First-principles data

Task: estimate the r2SCAN+rVV10 with HSE06 band edges result for ZnF2(100) (P42/mnm)/HgF2(110) (Fm-3m).
Answer: valence band offset ΔEv (positive if lower in HgF2) -0.276 eV and conduction band offset ΔEc (positive if lower in HgF2) 3.39 eV

Q: What does r2SCAN+rVV10 with HSE06 band edges give for BPO4(100) (I-4)/SiGe(110) (F-43m)?
A: The valence band offset ΔEv (positive if lower in SiGe) is -5.85 eV and the conduction band offset ΔEc (positive if lower in SiGe) is 2.78 eV.

Q: What does r2SCAN+rVV10 with HSE06 band edges give for LaOBr(001) (P4/nmm)/PbBrF(001) (P4/nmm)?
A: The valence band offset ΔEv (positive if lower in PbBrF) is -0.0454 eV and the conduction band offset ΔEc (positive if lower in PbBrF) is 1.72 eV.

Task: estimate the r2SCAN+rVV10 with HSE06 band edges result for K3Sb(0001) (P63/mmc)/RbTmO2(0001) (R-3m) (remark: 4f levels left out).
Answer: valence band offset ΔEv (positive if lower in RbTmO2) 2.74 eV and conduction band offset ΔEc (positive if lower in RbTmO2) -1.51 eV

Q: What does r2SCAN+rVV10 with HSE06 band edges give for MgF2(110) (P42/mnm)/GeO2(10-10) (P3121), coincidence cell 3?
A: The valence band offset ΔEv (positive if lower in GeO2) is -1.28 eV and the conduction band offset ΔEc (positive if lower in GeO2) is 2.92 eV.

Q: What does r2SCAN+rVV10 with HSE06 band edges give for Fm-3m LiBr(100) on P41212 MgAs4(100), fit 2?
A: The valence band offset ΔEv (positive if lower in MgAs4) is -2.17 eV and the conduction band offset ΔEc (positive if lower in MgAs4) is 2.56 eV.

Task: estimate the r2SCAN+rVV10 with HSE06 band edges result for Fm-3m KCl(100) on Pm-3m PbTiO3(100).
Answer: valence band offset ΔEv (positive if lower in PbTiO3) -1.37 eV and conduction band offset ΔEc (positive if lower in PbTiO3) 2.51 eV

Q: What does r2SCAN+rVV10 with HSE06 band edges give for CdCl2(0001) (R-3m)/CaO(100) (Fm-3m)?
A: The valence band offset ΔEv (positive if lower in CaO) is -3.56 eV and the conduction band offset ΔEc (positive if lower in CaO) is -4.01 eV.

Task: estimate the r2SCAN+rVV10 with HSE06 band edges result for Fm-3m NaH(100) on R-3m CsICl2(01-12).
Answer: valence band offset ΔEv (positive if lower in CsICl2) 1.52 eV and conduction band offset ΔEc (positive if lower in CsICl2) 3.21 eV

Q: What does r2SCAN+rVV10 with HSE06 band edges give for Fm-3m BaF2(111) on R-3 MnTiO3(0001)?
A: The valence band offset ΔEv (positive if lower in MnTiO3) is -3.75 eV and the conduction band offset ΔEc (positive if lower in MnTiO3) is 1.73 eV.

Task: estimate the r2SCAN+rVV10 with HSE06 band edges result for BaF2(110) (Fm-3m)/InNbO4(110) (P2/c).
Answer: valence band offset ΔEv (positive if lower in InNbO4) -1.97 eV and conduction band offset ΔEc (positive if lower in InNbO4) 2.00 eV

Task: estimate the r2SCAN+rVV10 with HSE06 band edges result for Pnma CaZrO3(100) on Pm-3m TlBr(110).
Answer: valence band offset ΔEv (positive if lower in TlBr) -1.54 eV and conduction band offset ΔEc (positive if lower in TlBr) 2.25 eV

Task: estimate the r2SCAN+rVV10 with HSE06 band edges result for GaP(100) (F-43m)/HfO2(001) (P42/nmc).
Answer: valence band offset ΔEv (positive if lower in HfO2) 4.07 eV and conduction band offset ΔEc (positive if lower in HfO2) -0.0173 eV

Task: estimate the r2SCAN+rVV10 with HSE06 band edges result for I-42d ZnGeP2(110) on I-42d CuGaS2(110).
Answer: valence band offset ΔEv (positive if lower in CuGaS2) 0.375 eV and conduction band offset ΔEc (positive if lower in CuGaS2) 0.0590 eV

Q: What does r2SCAN+rVV10 with HSE06 band edges give for P21/m V2O5(001) on Fm-3m Cs2SnCl6(111)?
A: The valence band offset ΔEv (positive if lower in Cs2SnCl6) is -1.70 eV and the conduction band offset ΔEc (positive if lower in Cs2SnCl6) is -2.79 eV.

Task: estimate the r2SCAN+rVV10 with HSE06 band edges result for Fm-3m LiI(100) on Pm-3m Mg3NF3(100), fit 2.
Answer: valence band offset ΔEv (positive if lower in Mg3NF3) 0.977 eV and conduction band offset ΔEc (positive if lower in Mg3NF3) 0.458 eV

Task: estimate the r2SCAN+rVV10 with HSE06 band edges result for KH(110) (Fm-3m)/CsAgO(110) (I4/m).
Answer: valence band offset ΔEv (positive if lower in CsAgO) -0.233 eV and conduction band offset ΔEc (positive if lower in CsAgO) 1.54 eV

Task: estimate the r2SCAN+rVV10 with HSE06 band edges result for NaF(100) (Fm-3m)/NaScO2(0001) (R-3m), coincidence cell 2.
Answer: valence band offset ΔEv (positive if lower in NaScO2) -3.79 eV and conduction band offset ΔEc (positive if lower in NaScO2) -0.746 eV

Task: estimate the r2SCAN+rVV10 with HSE06 band edges result for BaO(100) (Fm-3m)/Cu3TaS4(100) (P-43m).
Answer: valence band offset ΔEv (positive if lower in Cu3TaS4) 0.580 eV and conduction band offset ΔEc (positive if lower in Cu3TaS4) 0.960 eV

Task: estimate the r2SCAN+rVV10 with HSE06 band edges result for Fm-3m KI(100) on I4/mmm Sr4P2O(001).
Answer: valence band offset ΔEv (positive if lower in Sr4P2O) -1.81 eV and conduction band offset ΔEc (positive if lower in Sr4P2O) 0.991 eV

Q: What does r2SCAN+rVV10 with HSE06 band edges give for P63mc MgTe(10-10) on Pnnm RuSb2(010)?
A: The valence band offset ΔEv (positive if lower in RuSb2) is -0.927 eV and the conduction band offset ΔEc (positive if lower in RuSb2) is 1.66 eV.

Q: What does r2SCAN+rVV10 with HSE06 band edges give for Ge(110) (Fd-3m)/SiGe(110) (F-43m)?
A: The valence band offset ΔEv (positive if lower in SiGe) is 0.455 eV and the conduction band offset ΔEc (positive if lower in SiGe) is 0.118 eV.

Task: estimate the r2SCAN+rVV10 with HSE06 band edges result for AlGaAs2(001) (P-4m2) [zincblende (100)]/BeTe(100) (F-43m), coincidence cell 2.
Answer: valence band offset ΔEv (positive if lower in BeTe) 0.394 eV and conduction band offset ΔEc (positive if lower in BeTe) -0.240 eV

Q: What does r2SCAN+rVV10 with HSE06 band edges give for SrF2(111) (Fm-3m)/Al2O3(01-12) (R-3c), coincidence cell 2?
A: The valence band offset ΔEv (positive if lower in Al2O3) is -2.82 eV and the conduction band offset ΔEc (positive if lower in Al2O3) is -1.94 eV.

Q: What does r2SCAN+rVV10 with HSE06 band edges give for P63mc ZnO(10-10) on Pmn21 AgCd2GaS4(110)?
A: The valence band offset ΔEv (positive if lower in AgCd2GaS4) is -0.842 eV and the conduction band offset ΔEc (positive if lower in AgCd2GaS4) is -0.547 eV.

Task: estimate the r2SCAN+rVV10 with HSE06 band edges result for 4H SiC(10-10)/GaN(10-10) (P63mc).
Answer: valence band offset ΔEv (positive if lower in GaN) 0.473 eV and conduction band offset ΔEc (positive if lower in GaN) 0.415 eV

Task: estimate the r2SCAN+rVV10 with HSE06 band edges result for TiO2(112) (I41/amd)/GaAs(110) (F-43m).
Answer: valence band offset ΔEv (positive if lower in GaAs) -3.42 eV and conduction band offset ΔEc (positive if lower in GaAs) -1.13 eV

In experiments on the interface of MgO with SrTiO3, the valence band offset is 0 eV (in size).
Task: estimate the r2SCAN+rVV10 with HSE06 band edges result for Pm-3m SrTiO3(100) on Fm-3m MgO(100).
Answer: valence band offset ΔEv (positive if lower in MgO) -0.425 eV and conduction band offset ΔEc (positive if lower in MgO) -3.78 eV

Task: estimate the r2SCAN+rVV10 with HSE06 band edges result for RuSb2(010) (Pnnm)/CaTa4O11(10-12) (P6322).
Answer: valence band offset ΔEv (positive if lower in CaTa4O11) 3.44 eV and conduction band offset ΔEc (positive if lower in CaTa4O11) -0.987 eV

Q: What does r2SCAN+rVV10 with HSE06 band edges give for LiF(100) (Fm-3m)/LaOF(001) (P4/nmm)?
A: The valence band offset ΔEv (positive if lower in LaOF) is -2.73 eV and the conduction band offset ΔEc (positive if lower in LaOF) is 2.72 eV.

Task: estimate the r2SCAN+rVV10 with HSE06 band edges result for BaSnO3(100) (Pm-3m)/KZnF3(100) (Pm-3m).
Answer: valence band offset ΔEv (positive if lower in KZnF3) 1.66 eV and conduction band offset ΔEc (positive if lower in KZnF3) -2.13 eV

Q: What does r2SCAN+rVV10 with HSE06 band edges give for SiO2(001) (P41212)/Sc2O3(100) (Ia-3), coincidence cell 2?
A: The valence band offset ΔEv (positive if lower in Sc2O3) is -0.107 eV and the conduction band offset ΔEc (positive if lower in Sc2O3) is 1.76 eV.